Calculated properties

| Formula | Symmetry | Case | lab value | Functional | Result |
|---|---|---|---|---|---|
| 1T-SiTe<sub>2</sub> | - | - | - | r2SCAN+D4 | shear modulus of elasticity 11 GPa; Young's modulus (Y) 30 GPa |
| InAs | R3m | temperature: 300, grain: 50 | InAs (zincblende, F-43m): thermal conductivity = 0.27 W/(cm K) | Boltzmann equation in r2SCAN+rVV10 | orientation-averaged phonon thermal conductivity at room temperature from r²SCAN Boltzmann transport calculations 21.71 W/mK; minimum principal component of κ<sub>ph</sub>(300 K) from the BTE at the r²SCAN level 21.35 W/mK; max-to-min anisotropy ratio of the phonon thermal conductivity at room temperature from r²SCAN BTE calculations 1.05; average phonon linewidth-to-frequency ratio at room temperature from the Boltzmann transport equation with r2SCAN 1.01 %; fraction of the phonon thermal conductivity carried by interband tunneling at room temperature (r2SCAN BTE) 0.96 %; r²SCAN+rVV10 κ<sub>l</sub>,avg at room temperature and grain size d = 50 nm 4.9 W/mK |
| CsGe8H | P21/m | wavelength: 193 | - | HSE06 with independent particles | linear absorption coefficient at a wavelength of 193 nm from HSE06 hybrid-functional bands 156.61 per μm; HSE06 high-frequency dielectric constant in the independent-particle approximation 11.92 |
| MgHg<sub>2</sub> | P6<sub>2</sub>22 | - | - | r2SCAN, from the optical spectrum | free-carrier plasma energy 5.51 eV |
| ZnBe2N2 | I4/mmm | - | - | r2SCANh | magnetization M 0.0 μB per atom |
| ZnSnN<sub>2</sub> | Pmc2<sub>1</sub> | - | - | DFT-HSE06 | calculated bandgap energy 1.3 eV |
| Sn<sub>2</sub>GeOsS<sub>4</sub> | P1 | - | - | DFT-HSE06 | calculated bandgap energy 1.9 eV |
| CoBO<sub>3</sub> | C2/c | - | - | Boltzmann equation in r2SCAN | fraction of the phonon thermal conductivity carried by interband tunneling at room temperature (r2SCAN BTE) 0.00 %; r2SCAN phonon thermal conductivity κ<sub>ph</sub> in the direction of poorest heat conduction at room temperature 56.9 W/mK; average phonon linewidth-to-frequency ratio at room temperature from the Boltzmann transport equation with r2SCAN 0.30 %; orientation-averaged phonon thermal conductivity at room temperature from r²SCAN Boltzmann transport calculations 70.28 W/mK |